Computed values

CuAu-I-type PtMn ((110)-plane biaxial strain: +1.5%) was studied in PET-OMat-S (machine-learned potential), where its largest normal-mode wavenumber at the simulation cell's Brillouin-zone center equals 228.7 cm-1. Within PBEsol, ordered Cs₀.₅Rb₀.₅Mg₀.₅Cd₀.₅P (Pmm2) is found to have a largest normal-mode wavenumber at the simulation cell's Brillouin-zone center of 294.0 cm-1 and an E_mix (ref. CsRbMg₂P₂ and CsRbCd₂P₂, both P4mm) of -11.29 meV atom⁻¹. Within r2SCAN, ordered Si₀.₅Ge₀.₅ (Imm2) is found to have a largest normal-mode wavenumber at the simulation cell's Brillouin-zone center of 472.1 cm-1. Within SevenNet-l3i5+D3(BJ) (machine-learned potential), HfSeHI (Cm) is found to have a largest normal-mode wavenumber at the simulation cell's Brillouin-zone center of 1757 cm-1. Within r2SCAN, Ca₂Pt₃Au₃Al₄ (Cmmm) is found to have a largest normal-mode wavenumber at the simulation cell's Brillouin-zone center of 387.0 cm-1. Rb₂CaBr₂I₂ (I4/mmm) was studied in r2SCAN, where its largest normal-mode wavenumber at the simulation cell's Brillouin-zone center equals 226.5 cm-1. Ti₃W₂Al (P4/mmm) was studied in EAM (force field) (remark: doubtful: it relaxed to a cell whose proportions differ from the given one's by over 8%), where its largest normal-mode wavenumber at the simulation cell's Brillouin-zone center equals 285.5 cm-1. Within r²SCAN+D3(BJ), Bi₂Te₂Se (Cm) is found to have a largest normal-mode wavenumber at the simulation cell's Brillouin-zone center of 158.2 cm-1 and an E_mix (ref. Bi₂Te₃ and Bi₂Se₃, both R-3m) of 10.97 meV atom⁻¹.